DFT results

Formula & Functional & Remark & φ_Bn [eV] & φ_Bp [eV] \\
\hline
face-centered cubic Au(100)/orthorhombic MgTe2O5(010) stack & r²SCAN+rVV10 with HSE06 band edges & this method failed a lab check: a barrier's change between two metals on one substrate & 1.55 & 1.72 \\